Relaxed structures from a DFT study of V on Si's site at the Si core of the basal 90° Shockley partial in SiC (P63mc)

They can include metastable forms and reference structures, such as a clean host or a free molecule. Learned potentials proposed many of the starting structures, and made any amorphous part.

The defect in the dipole's cell (C448Si447V, charge +2, net moment 1 μB), relaxed in r2SCAN:
896
Lattice="19.5304 -20.1947 -1.4829 17.7455 20.1947 1.5496 0 0 12.3107" pbc="T T T"
C 7.011 -2.978 -0.083
Si 5.333 -2.252 -0.101
C 19.096 -17.969 -0.023
Si 20.899 -17.345 -0.028
C 20.98 -15.451 -0.005
C 15.685 -15.424 0.001
Si 17.463 -14.799 0.002
Si 22.775 -14.828 -0.001
C 17.497 -12.908 0.019
C 22.813 -12.922 0.024
Si 15.735 -12.276 0.021
Si 21.041 -12.287 0.023
Si 26.388 -12.32 0.045
C 10.429 -10.415 0.028
C 15.735 -10.398 0.036
C 21.052 -10.39 0.04
Si 13.963 -9.778 0.037
Si 19.273 -9.76 0.042
Si 24.619 -9.754 0.047
C 8.649 -7.95 0.007
Si 10.421 -7.354 0.039
C 31.809 -5.315 0.029
Si 6.935 -4.85 -0.031
Si 28.192 -4.61 0.046
C 33.723 -2.808 0.004
C 28.193 -2.611 0.034
Si 31.959 -2.152 -0.008
C 26.399 -10.399 0.05
C 13.942 -7.9 0.053
C 19.253 -7.862 0.058
C 24.618 -7.831 0.058
C 29.973 -7.829 0.051
Si 15.697 -7.258 0.06
Si 21.024 -7.233 0.061
Si 26.401 -7.191 0.06
C 10.414 -5.506 0.062
C 15.648 -5.375 0.082
C 20.975 -5.337 0.078
C 26.391 -5.258 0.07
Si 12.14 -4.817 0.084
Si 17.394 -4.728 0.084
Si 22.742 -4.697 0.081
C 12.086 -2.933 0.13
C 17.283 -2.835 0.104
C 22.637 -2.796 0.103
Si 15.484 -2.219 0.118
Si 20.8 -2.191 0.102
Si 26.288 -2.129 0.097
C 15.262 -0.334 0.145
C 20.601 -0.303 0.119
Si 18.777 0.326 0.117
V 28.579 0.311 0.096
Si 24.049 0.429 0.116
Si 10.321 -2.407 0.156
C 26.127 -0.209 0.167
Si 13.43 0.279 0.194
C 9.899 -0.573 0.452
C 8.31 -0.558 1.101
Si 7.891 -2.39 1.442
C 2.926 -0.317 1.419
Si 4.758 0.293 1.369
C 4.935 2.183 1.433
Si 6.777 2.766 1.44
Si 18.248 -17.33 1.521
C 23.655 -15.472 1.534
C 18.326 -15.44 1.537
Si 14.835 -14.773 1.544
Si 20.11 -14.811 1.538
Si 7.767 -7.346 1.539
C 7.78 -5.492 1.522
C 4.435 -2.874 1.45
Si 2.711 -2.213 1.456
Si 34.667 -2.186 1.537
C 29.732 -0.253 1.525
C 34.866 -0.29 1.506
Si 36.68 0.335 1.512
Si 31.477 0.402 1.487
C 31.584 2.276 1.536
Si 33.366 2.89 1.535
C 6.819 4.675 1.495
Si 10.431 10.43 1.543
C 15.799 12.311 1.532
C 21.1 12.286 1.535
Si 17.585 12.933 1.53
Si 22.872 12.891 1.536
Si 12.243 12.969 1.529
C 17.642 14.826 1.51
C 22.908 14.766 1.513
Si 14.099 15.484 1.509
Si 19.435 15.453 1.504
C 19.55 17.351 1.474
Si 17.808 17.996 1.478
C 14.854 -12.895 1.559
C 20.15 -12.912 1.558
C 25.487 -12.947 1.577
Si 13.092 -12.267 1.56
Si 18.383 -12.281 1.56
Si 23.712 -12.298 1.568
C 13.088 -10.405 1.573
C 18.388 -10.393 1.577
C 23.725 -10.39 1.582
Si 11.314 -9.802 1.57
Si 16.614 -9.764 1.579
Si 21.943 -9.756 1.582
Si 27.292 -9.756 1.592
C 11.303 -7.944 1.579
C 16.59 -7.875 1.596
C 21.932 -7.849 1.597
C 27.298 -7.823 1.597
Si 13.055 -7.296 1.594
Si 18.353 -7.243 1.6
Si 23.71 -7.214 1.6
Si 29.084 -7.188 1.591
C 13.021 -5.423 1.618
C 18.299 -5.354 1.618
C 23.676 -5.306 1.614
C 29.1 -5.247 1.584
Si 9.543 -4.915 1.603
Si 14.754 -4.752 1.625
Si 20.056 -4.716 1.62
Si 25.456 -4.652 1.616
Si 30.936 -4.679 1.573
C 19.943 -2.82 1.637
C 31.016 -2.772 1.55
C 25.388 -2.73 1.635
Si 18.129 -2.203 1.643
Si 23.518 -2.167 1.636
Si 29.238 -2.114 1.573
Si 21.449 0.35 1.647
C 10.511 2.085 1.648
C 15.944 2.202 1.643
C 21.264 2.233 1.627
C 26.417 2.415 1.635
Si 12.305 2.768 1.644
Si 17.703 2.84 1.629
Si 22.989 2.894 1.634
Si 28.161 3.025 1.554
C 12.238 4.671 1.602
C 17.618 4.727 1.604
C 22.927 4.766 1.6
C 28.178 4.867 1.564
Si 8.626 5.284 1.561
Si 14.021 5.331 1.599
Si 19.378 5.37 1.599
Si 24.665 5.441 1.593
Si 29.947 5.454 1.557
C 8.636 7.217 1.554
C 13.993 7.239 1.576
C 19.341 7.26 1.579
C 24.646 7.304 1.576
C 29.953 7.318 1.57
Si 12.204 7.861 1.568
Si 17.558 7.882 1.575
Si 22.869 7.901 1.576
Si 28.181 7.926 1.57
C 12.207 9.776 1.55
C 17.551 9.772 1.556
C 22.857 9.769 1.562
Si 15.776 10.407 1.551
Si 21.088 10.401 1.555
Si 26.398 10.385 1.567
C 9.559 -3.086 1.667
C 14.655 -2.859 1.655
Si 12.869 -2.26 1.678
C 17.933 -0.317 1.655
C 23.326 -0.274 1.662
Si 16.111 0.31 1.673
C 12.581 -0.377 1.76
Si 26.652 0.601 1.79
Si 10.706 0.186 1.891
Si 7.492 0.207 2.749
C 5.617 -0.359 2.88
Si 28.966 0.572 2.93
Si 6.935 -4.85 3.046
C 7.011 -2.977 2.995
Si 5.332 -2.252 2.977
C 32.262 -0.267 3.033
Si 2.07 0.322 2.967
C 7.684 2.105 2.969
C 2.236 2.213 2.989
Si 4.054 2.825 2.981
Si 5.929 5.33 3.035
C 20.288 14.809 3.048
Si 22.07 15.425 3.043
Si 16.779 15.465 3.046
C 16.89 17.364 3.022
C 19.1 -17.969 3.057
Si 20.901 -17.345 3.052
C 20.981 -15.451 3.073
C 15.687 -15.423 3.078
Si 17.464 -14.798 3.079
Si 22.775 -14.828 3.077
C 17.498 -12.907 3.096
C 22.813 -12.922 3.101
Si 15.737 -12.273 3.1
Si 21.041 -12.287 3.101
Si 26.388 -12.32 3.123
C 10.429 -10.412 3.106
C 15.736 -10.396 3.114
C 21.052 -10.39 3.117
C 26.399 -10.399 3.128
Si 13.963 -9.776 3.115
Si 19.273 -9.76 3.119
Si 24.619 -9.753 3.125
C 8.648 -7.948 3.084
C 13.942 -7.899 3.131
C 19.253 -7.862 3.136
C 24.617 -7.832 3.136
C 29.975 -7.831 3.131
Si 10.421 -7.354 3.117
Si 15.697 -7.258 3.138
Si 21.024 -7.232 3.139
Si 26.4 -7.189 3.138
C 10.414 -5.506 3.14
C 26.389 -5.259 3.147
C 31.816 -5.322 3.114
Si 28.187 -4.604 3.124
C 33.74 -2.816 3.086
C 28.187 -2.625 3.104
Si 31.984 -2.157 3.082
Si 34.056 0.351 3.056
C 34.205 2.24 3.07
C 28.995 2.396 3.087
Si 9.545 2.691 3.139
Si 30.777 2.955 3.08
C 9.528 4.625 3.118
C 14.938 4.71 3.143
C 20.28 4.739 3.14
C 25.547 4.844 3.137
C 30.807 4.816 3.092
Si 11.321 5.294 3.131
Si 16.709 5.355 3.138
Si 22.029 5.391 3.137
Si 27.301 5.479 3.107
C 11.311 7.218 3.109
C 16.672 7.253 3.117
C 21.998 7.271 3.118
C 27.295 7.332 3.109
Si 9.531 7.86 3.094
Si 14.885 7.872 3.112
Si 20.219 7.889 3.114
Si 25.52 7.922 3.114
C 9.538 9.786 3.083
C 14.883 9.773 3.093
C 20.208 9.77 3.097
C 25.511 9.777 3.107
Si 13.105 10.413 3.087
Si 18.438 10.406 3.092
Si 23.737 10.392 3.099
C 13.126 12.329 3.071
C 18.457 12.301 3.072
C 23.739 12.262 3.08
Si 14.921 12.943 3.068
Si 20.234 12.921 3.07
C 14.974 14.842 3.05
C 15.648 -5.375 3.159
C 20.975 -5.336 3.154
Si 12.14 -4.817 3.162
Si 17.394 -4.728 3.161
Si 22.743 -4.695 3.156
C 12.086 -2.933 3.208
C 17.283 -2.835 3.18
C 22.641 -2.793 3.169
Si 10.321 -2.407 3.234
Si 15.484 -2.219 3.195
Si 20.805 -2.19 3.172
Si 26.272 -2.092 3.186
C 15.262 -0.334 3.221
C 20.614 -0.303 3.18
Si 18.783 0.326 3.184
Si 24.106 0.394 3.234
C 13.249 2.17 3.195
C 18.614 2.216 3.169
C 23.877 2.269 3.174
Si 15.021 2.818 3.177
Si 20.359 2.857 3.164
Si 25.565 2.996 3.18
C 25.977 -0.206 3.316
Si 13.43 0.279 3.271
C 9.899 -0.573 3.53
C 8.31 -0.558 4.179
Si 4.756 0.293 4.448
C 4.434 -2.874 4.529
Si 7.891 -2.39 4.52
Si 2.711 -2.212 4.534
C 2.924 -0.317 4.499
C 29.622 -0.203 4.474
C 4.935 2.184 4.511
Si 6.777 2.766 4.518
C 17.999 19.892 4.534
Si 18.245 -17.331 4.599
C 23.654 -15.472 4.612
C 18.325 -15.441 4.615
Si 14.835 -14.771 4.62
Si 20.11 -14.812 4.616
C 14.856 -12.892 4.636
C 20.149 -12.913 4.636
Si 13.093 -12.266 4.638
Si 18.383 -12.282 4.638
Si 23.711 -12.298 4.645
Si 11.313 -9.803 4.649
Si 7.767 -7.346 4.617
C 7.78 -5.492 4.6
C 31.002 -2.763 4.625
Si 34.674 -2.188 4.62
Si 29.218 -2.072 4.614
C 34.883 -0.293 4.598
Si 36.687 0.334 4.597
Si 31.437 0.39 4.553
C 31.585 2.275 4.605
Si 33.367 2.887 4.611
Si 28.163 3.04 4.644
C 6.819 4.675 4.573
C 28.177 4.877 4.636
Si 8.626 5.284 4.638
Si 29.949 5.461 4.636
C 8.636 7.217 4.632
C 29.953 7.324 4.647
Si 12.205 7.86 4.646
Si 28.181 7.93 4.649
C 12.208 9.776 4.628
C 17.551 9.772 4.634
C 22.856 9.771 4.64
Si 10.431 10.43 4.622
Si 15.776 10.407 4.629
Si 21.087 10.402 4.633
Si 26.397 10.387 4.645
C 15.799 12.31 4.61
C 21.099 12.287 4.613
Si 17.585 12.932 4.608
Si 22.871 12.891 4.614
Si 12.245 12.966 4.61
C 17.642 14.826 4.588
C 22.908 14.766 4.591
Si 14.105 15.479 4.59
Si 19.435 15.453 4.582
C 19.551 17.351 4.552
Si 17.809 17.996 4.557
C 25.487 -12.947 4.655
C 13.088 -10.404 4.651
C 18.388 -10.393 4.655
C 23.725 -10.391 4.659
Si 16.614 -9.763 4.657
Si 21.942 -9.757 4.66
Si 27.292 -9.755 4.67
C 11.303 -7.944 4.657
C 16.59 -7.874 4.674
C 21.93 -7.85 4.675
C 27.297 -7.823 4.674
Si 13.055 -7.296 4.672
Si 18.353 -7.243 4.677
Si 23.708 -7.214 4.677
Si 29.082 -7.185 4.67
C 13.021 -5.423 4.696
C 18.299 -5.354 4.695
C 23.671 -5.309 4.69
C 29.097 -5.245 4.661
Si 9.543 -4.915 4.68
Si 14.754 -4.752 4.703
Si 20.056 -4.715 4.696
Si 25.449 -4.653 4.692
Si 30.93 -4.67 4.65
C 9.559 -3.086 4.744
C 14.656 -2.859 4.732
C 19.945 -2.819 4.709
C 25.367 -2.741 4.71
Si 18.131 -2.202 4.717
Si 23.5 -2.162 4.714
C 17.935 -0.316 4.726
C 23.259 -0.278 4.739
Si 16.112 0.31 4.747
Si 21.436 0.344 4.723
C 10.512 2.085 4.725
C 15.943 2.202 4.719
C 21.254 2.231 4.705
C 26.431 2.398 4.712
Si 12.305 2.768 4.722
Si 17.702 2.839 4.705
Si 22.982 2.887 4.708
C 12.238 4.671 4.679
C 17.617 4.727 4.68
C 22.923 4.766 4.678
Si 14.021 5.33 4.677
Si 19.378 5.369 4.675
Si 24.659 5.448 4.672
C 13.993 7.239 4.654
C 19.341 7.26 4.656
C 24.642 7.309 4.656
Si 17.558 7.882 4.653
Si 22.867 7.904 4.654
Si 12.87 -2.26 4.756
C 12.582 -0.377 4.837
Si 10.707 0.186 4.969
Si 26.651 0.563 4.959
Si 7.492 0.207 5.827
C 5.617 -0.359 5.958
Si 2.069 0.322 6.049
Si 28.827 0.564 5.954
C 7.685 2.105 6.047
C 19.092 -17.97 6.137
Si 20.897 -17.345 6.13
Si 6.935 -4.85 6.124
C 7.011 -2.978 6.072
Si 5.332 -2.252 6.055
C 32.233 -0.267 6.102
Si 34.036 0.351 6.129
C 2.235 2.213 6.069
C 34.201 2.239 6.147
C 29.011 2.405 6.15
Si 4.054 2.825 6.06
Si 5.929 5.33 6.113
Si 14.922 12.941 6.148
Si 20.234 12.922 6.148
C 14.976 14.84 6.131
C 20.287 14.81 6.126
Si 22.07 15.425 6.121
Si 16.78 15.464 6.125
C 16.894 17.362 6.103
C 20.979 -15.452 6.152
C 15.685 -15.425 6.155
Si 17.461 -14.8 6.157
Si 22.774 -14.829 6.155
C 17.497 -12.908 6.174
C 22.813 -12.923 6.179
Si 15.736 -12.274 6.177
Si 21.04 -12.288 6.179
Si 26.388 -12.32 6.201
C 10.428 -10.416 6.185
C 15.736 -10.396 6.193
C 21.052 -10.391 6.195
C 26.399 -10.399 6.205
Si 13.963 -9.777 6.194
Si 19.272 -9.761 6.197
Si 24.619 -9.753 6.202
C 8.649 -7.949 6.162
C 13.942 -7.9 6.209
C 19.252 -7.863 6.213
C 24.616 -7.833 6.214
C 29.974 -7.83 6.209
Si 10.421 -7.354 6.195
Si 15.698 -7.258 6.216
Si 21.022 -7.233 6.216
Si 26.399 -7.188 6.214
C 10.414 -5.506 6.218
C 15.648 -5.374 6.237
C 20.972 -5.338 6.231
C 26.384 -5.261 6.223
C 31.812 -5.32 6.191
Si 12.14 -4.817 6.239
Si 17.395 -4.727 6.238
Si 22.738 -4.698 6.233
Si 28.179 -4.591 6.194
C 22.629 -2.799 6.247
C 33.732 -2.813 6.162
C 28.167 -2.607 6.166
Si 20.797 -2.188 6.25
Si 31.97 -2.158 6.156
C 18.608 2.216 6.247
C 23.864 2.263 6.248
Si 9.545 2.691 6.216
Si 20.353 2.857 6.239
Si 25.557 2.989 6.237
Si 30.771 2.954 6.15
C 9.528 4.625 6.195
C 14.938 4.709 6.221
C 20.277 4.74 6.218
C 25.542 4.842 6.209
C 30.812 4.82 6.166
Si 11.321 5.294 6.209
Si 16.709 5.354 6.215
Si 22.026 5.391 6.213
Si 27.297 5.48 6.182
C 11.311 7.218 6.187
C 16.673 7.252 6.194
C 21.997 7.272 6.195
C 27.294 7.333 6.187
Si 9.531 7.86 6.172
Si 14.885 7.872 6.19
Si 20.218 7.889 6.192
Si 25.519 7.923 6.192
C 9.537 9.785 6.161
C 14.883 9.772 6.171
C 20.207 9.77 6.175
C 25.511 9.778 6.185
Si 13.106 10.412 6.166
Si 18.437 10.406 6.17
Si 23.737 10.393 6.176
C 13.127 12.326 6.151
C 18.456 12.302 6.15
C 23.739 12.263 6.158
C 12.086 -2.933 6.285
C 17.285 -2.833 6.257
Si 10.322 -2.407 6.311
Si 15.485 -2.219 6.272
Si 26.227 -2.087 6.26
C 15.265 -0.333 6.298
C 20.589 -0.303 6.256
Si 13.432 0.279 6.348
Si 18.774 0.325 6.262
Si 24.04 0.374 6.306
C 13.249 2.17 6.273
Si 15.021 2.818 6.254
C 25.823 -0.23 6.399
C 9.899 -0.573 6.607
C 8.31 -0.558 7.257
C 29.613 -0.204 7.498
Si 4.758 0.293 7.526
C 4.435 -2.874 7.606
Si 7.891 -2.39 7.598
Si 2.712 -2.213 7.612
C 2.927 -0.317 7.576
Si 31.396 0.389 7.62
C 4.935 2.183 7.589
Si 6.777 2.766 7.595
C 19.55 17.351 7.632
Si 17.808 17.996 7.637
C 17.996 19.893 7.62
Si 18.236 -17.332 7.678
C 23.654 -15.472 7.69
C 18.32 -15.442 7.693
Si 14.83 -14.775 7.696
Si 20.107 -14.813 7.694
C 14.854 -12.896 7.713
C 20.148 -12.914 7.714
C 25.487 -12.947 7.732
Si 13.091 -12.272 7.716
Si 18.382 -12.283 7.716
Si 23.711 -12.299 7.723
C 13.087 -10.408 7.73
C 18.388 -10.394 7.733
C 23.724 -10.391 7.737
Si 11.314 -9.804 7.726
Si 16.614 -9.764 7.735
Si 21.941 -9.758 7.737
Si 27.291 -9.755 7.747
C 11.303 -7.944 7.735
Si 7.768 -7.347 7.695
Si 13.055 -7.296 7.75
Si 29.08 -7.182 7.744
C 7.78 -5.493 7.678
C 29.091 -5.242 7.734
Si 30.923 -4.667 7.725
C 30.989 -2.763 7.701
Si 34.66 -2.186 7.699
Si 29.204 -2.063 7.669
C 34.848 -0.289 7.683
Si 36.67 0.335 7.678
C 31.58 2.274 7.678
Si 33.357 2.885 7.687
Si 28.162 3.036 7.695
C 6.819 4.675 7.65
C 28.176 4.873 7.71
Si 8.626 5.284 7.716
Si 24.658 5.445 7.744
Si 29.949 5.458 7.708
C 8.636 7.217 7.71
C 13.993 7.239 7.732
C 19.341 7.26 7.734
C 24.643 7.307 7.734
C 29.953 7.321 7.723
Si 12.205 7.861 7.724
Si 17.558 7.882 7.73
Si 22.867 7.903 7.732
Si 28.181 7.925 7.728
C 12.207 9.776 7.707
C 17.551 9.772 7.712
C 22.856 9.77 7.717
Si 10.431 10.43 7.699
Si 15.776 10.407 7.707
Si 21.088 10.402 7.711
Si 26.398 10.385 7.723
C 15.799 12.311 7.69
C 21.099 12.286 7.691
Si 17.584 12.933 7.686
Si 22.871 12.891 7.692
Si 12.243 12.968 7.688
C 17.642 14.826 7.668
C 22.908 14.766 7.669
Si 14.101 15.481 7.667
Si 19.435 15.454 7.661
C 16.59 -7.875 7.752
C 21.928 -7.852 7.752
C 27.295 -7.823 7.751
Si 18.353 -7.243 7.755
Si 23.705 -7.217 7.755
C 13.022 -5.423 7.774
C 18.299 -5.354 7.774
C 23.664 -5.313 7.768
Si 9.543 -4.915 7.758
Si 14.755 -4.751 7.781
Si 20.056 -4.715 7.775
Si 25.441 -4.662 7.767
C 9.559 -3.086 7.822
C 14.657 -2.858 7.81
C 19.944 -2.818 7.791
C 25.346 -2.759 7.788
Si 12.87 -2.26 7.833
Si 18.13 -2.201 7.797
Si 23.481 -2.165 7.791
C 17.933 -0.315 7.808
C 23.197 -0.284 7.819
Si 16.111 0.31 7.827
Si 21.403 0.343 7.803
C 10.512 2.085 7.803
C 15.942 2.202 7.798
C 21.246 2.232 7.782
C 26.422 2.399 7.768
Si 12.306 2.768 7.8
Si 17.701 2.839 7.784
Si 22.974 2.889 7.773
C 12.239 4.671 7.757
C 17.617 4.727 7.759
C 22.92 4.767 7.755
Si 14.021 5.33 7.754
Si 19.377 5.369 7.753
C 12.583 -0.377 7.915
Si 26.603 0.554 7.946
Si 10.707 0.186 8.046
Si 7.493 0.207 8.904
C 5.619 -0.359 9.035
Si 28.782 0.551 8.955
C 7.011 -2.978 9.15
Si 5.333 -2.252 9.133
Si 2.069 0.321 9.124
C 7.685 2.105 9.124
C 2.235 2.213 9.146
Si 4.054 2.825 9.137
C 19.093 -17.97 9.211
Si 20.897 -17.346 9.206
C 20.979 -15.452 9.229
C 15.677 -15.427 9.234
Si 17.458 -14.801 9.235
Si 22.774 -14.829 9.232
C 8.649 -7.95 9.24
Si 6.935 -4.85 9.202
C 33.715 -2.803 9.241
C 28.147 -2.618 9.234
Si 31.944 -2.149 9.233
C 32.152 -0.255 9.206
Si 33.998 0.355 9.22
C 34.185 2.24 9.229
C 28.999 2.383 9.209
Si 30.758 2.947 9.216
C 30.806 4.813 9.242
Si 5.929 5.329 9.191
Si 9.531 7.86 9.249
C 9.537 9.786 9.238
C 14.882 9.773 9.249
Si 13.105 10.414 9.244
Si 18.437 10.406 9.248
C 13.126 12.329 9.23
C 18.457 12.301 9.228
C 23.74 12.261 9.236
Si 14.92 12.944 9.226
Si 20.234 12.921 9.226
C 14.972 14.843 9.21
C 20.288 14.809 9.204
Si 22.07 15.424 9.199
Si 16.777 15.466 9.203
C 16.885 17.366 9.181
C 17.495 -12.909 9.252
C 22.813 -12.923 9.257
Si 15.734 -12.277 9.255
Si 21.04 -12.288 9.256
Si 26.388 -12.32 9.278
C 10.429 -10.417 9.262
C 15.735 -10.398 9.271
C 21.052 -10.391 9.273
C 26.398 -10.399 9.283
Si 13.963 -9.778 9.271
Si 19.272 -9.761 9.275
Si 24.618 -9.754 9.28
C 13.943 -7.901 9.286
C 19.252 -7.863 9.291
C 24.615 -7.834 9.291
C 29.972 -7.828 9.285
Si 10.421 -7.354 9.272
Si 15.697 -7.258 9.294
Si 21.023 -7.233 9.294
Si 26.397 -7.191 9.292
C 10.414 -5.507 9.295
C 15.648 -5.374 9.315
C 20.972 -5.338 9.311
C 26.379 -5.264 9.301
C 31.806 -5.313 9.269
Si 12.14 -4.817 9.317
Si 17.395 -4.727 9.317
Si 22.739 -4.698 9.313
Si 28.172 -4.597 9.265
C 17.285 -2.833 9.337
C 22.631 -2.797 9.337
Si 20.796 -2.188 9.334
Si 26.217 -2.113 9.319
C 20.587 -0.302 9.35
Si 18.771 0.325 9.348
Si 23.989 0.38 9.35
C 18.608 2.216 9.327
C 23.861 2.267 9.317
Si 9.546 2.691 9.294
Si 15.021 2.818 9.333
Si 20.352 2.858 9.318
Si 25.555 2.994 9.284
C 9.528 4.625 9.273
C 14.938 4.71 9.299
C 20.277 4.74 9.297
C 25.544 4.839 9.286
Si 11.321 5.294 9.286
Si 16.709 5.355 9.294
Si 22.026 5.392 9.29
Si 27.306 5.459 9.263
C 11.311 7.218 9.265
C 16.673 7.252 9.272
C 21.996 7.272 9.273
C 27.298 7.318 9.269
Si 14.884 7.872 9.268
Si 20.218 7.889 9.27
Si 25.522 7.917 9.271
C 20.208 9.77 9.253
C 25.513 9.774 9.263
Si 23.738 10.39 9.254
C 12.086 -2.933 9.363
Si 10.322 -2.407 9.389
Si 15.485 -2.218 9.35
C 15.264 -0.333 9.377
C 25.774 -0.25 9.401
Si 13.431 0.279 9.426
C 13.249 2.17 9.351
C 9.899 -0.574 9.685
C 8.311 -0.558 10.334
C 29.351 -0.178 10.608
Si 4.758 0.293 10.602
C 4.435 -2.874 10.683
Si 7.891 -2.39 10.675
Si 2.712 -2.213 10.689
Si 29.16 -2.07 10.745
C 2.926 -0.318 10.652
C 34.86 -0.291 10.744
Si 36.675 0.335 10.747
Si 31.309 0.421 10.736
C 4.935 2.183 10.666
Si 6.777 2.766 10.673
C 6.819 4.675 10.728
C 17.642 14.827 10.744
C 22.908 14.765 10.746
Si 14.094 15.487 10.744
Si 19.434 15.454 10.738
C 19.549 17.351 10.708
Si 17.807 17.996 10.713
C 17.997 19.892 10.692
Si 18.24 -17.331 10.752
C 23.654 -15.472 10.767
C 18.322 -15.442 10.77
Si 14.825 -14.783 10.776
Si 20.108 -14.812 10.771
C 14.851 -12.901 10.791
C 20.148 -12.913 10.791
C 25.487 -12.947 10.81
Si 13.09 -12.272 10.793
Si 18.382 -12.282 10.793
Si 23.711 -12.299 10.801
C 13.087 -10.408 10.805
C 18.388 -10.394 10.81
C 23.725 -10.391 10.815
Si 11.314 -9.804 10.803
Si 16.614 -9.765 10.812
Si 21.942 -9.757 10.815
Si 27.291 -9.756 10.825
C 11.303 -7.944 10.812
C 16.59 -7.875 10.829
C 21.93 -7.85 10.83
C 27.296 -7.823 10.829
Si 7.768 -7.347 10.772
Si 13.055 -7.296 10.827
Si 18.353 -7.243 10.833
Si 23.707 -7.216 10.833
Si 29.08 -7.184 10.822
C 7.78 -5.493 10.755
C 23.67 -5.309 10.848
C 29.089 -5.239 10.811
Si 9.543 -4.915 10.835
Si 25.449 -4.66 10.849
Si 30.916 -4.659 10.802
C 30.965 -2.738 10.779
Si 34.662 -2.185 10.771
C 31.551 2.282 10.764
C 26.422 2.377 10.831
Si 22.978 2.897 10.847
Si 33.344 2.884 10.768
Si 28.189 2.961 10.79
C 12.238 4.671 10.835
C 17.617 4.727 10.837
C 22.923 4.769 10.833
C 28.18 4.823 10.799
Si 8.626 5.284 10.794
Si 14.021 5.331 10.832
Si 19.377 5.37 10.832
Si 24.661 5.443 10.823
Si 29.946 5.44 10.79
C 8.636 7.217 10.787
C 13.993 7.239 10.809
C 19.341 7.26 10.812
C 24.644 7.304 10.812
C 29.951 7.308 10.803
Si 12.204 7.861 10.801
Si 17.558 7.882 10.808
Si 22.868 7.902 10.81
Si 28.182 7.923 10.805
C 12.207 9.777 10.784
C 17.551 9.772 10.79
C 22.857 9.769 10.795
Si 10.43 10.431 10.776
Si 15.776 10.407 10.785
Si 21.088 10.401 10.788
Si 26.399 10.384 10.801
C 15.799 12.311 10.767
C 21.1 12.286 10.768
Si 17.585 12.933 10.763
Si 22.872 12.89 10.769
Si 12.241 12.972 10.766
C 13.021 -5.423 10.852
C 18.299 -5.354 10.852
Si 14.754 -4.751 10.858
Si 20.056 -4.715 10.854
C 9.559 -3.086 10.899
C 14.656 -2.859 10.888
C 19.943 -2.819 10.873
C 25.37 -2.744 10.879
Si 12.87 -2.26 10.911
Si 18.129 -2.202 10.877
Si 23.495 -2.166 10.878
C 17.932 -0.316 10.891
C 23.243 -0.276 10.914
Si 16.11 0.31 10.908
Si 21.415 0.346 10.891
Si 26.427 0.572 10.86
C 10.512 2.085 10.881
C 15.943 2.202 10.877
C 21.254 2.233 10.862
Si 12.305 2.768 10.877
Si 17.701 2.84 10.863
C 12.582 -0.377 10.993
Si 10.707 0.186 11.124
Si 7.492 0.207 11.982
C 5.618 -0.359 12.113
C 32.199 -0.26 12.24
Si 2.07 0.321 12.2
C 7.685 2.105 12.202
C 2.236 2.213 12.222
Si 4.054 2.825 12.214
Si 34.025 0.354 12.272
C 34.19 2.24 12.3
Si 30.739 2.92 12.316
C 30.797 4.797 12.329
Si 5.929 5.33 12.268
Si 27.309 5.464 12.336
C 11.311 7.219 12.342
C 27.298 7.321 12.34
Si 9.531 7.86 12.327
Si 14.884 7.872 12.345
Si 20.218 7.889 12.348
Si 25.523 7.918 12.346
C 9.537 9.786 12.315
C 14.882 9.773 12.326
C 20.208 9.77 12.33
C 25.513 9.774 12.34
Si 13.105 10.413 12.32
Si 18.438 10.406 12.325
Si 23.738 10.39 12.332
C 13.126 12.329 12.305
C 18.457 12.301 12.305
C 23.74 12.261 12.313
Si 14.92 12.944 12.302
Si 20.234 12.921 12.303
C 14.972 14.844 12.284
C 20.288 14.809 12.281
Si 22.07 15.424 12.276
Si 16.777 15.466 12.279
C 16.886 17.366 12.256
C 13.249 2.17 12.429
C 18.613 2.216 12.405
C 23.876 2.282 12.394
C 28.978 2.307 12.351
Si 9.545 2.691 12.372
Si 15.021 2.818 12.411
Si 20.358 2.859 12.397
Si 25.573 2.991 12.397
C 9.528 4.625 12.351
C 14.938 4.71 12.377
C 20.279 4.74 12.375
C 25.552 4.834 12.36
Si 11.321 5.294 12.364
Si 16.709 5.355 12.372
Si 22.028 5.391 12.37
C 16.672 7.253 12.35
C 21.997 7.271 12.351
C 17.998 19.892 13.765
